Simulation summary

Sn4GeS4Se6 [P3m1, No. 156], bismuth-for-tin substitution (site 2 of 4), 1 in 12 by SevenNet-l3i5+D3(BJ) (machine-learned potential) -> substitution energy 0.62 eV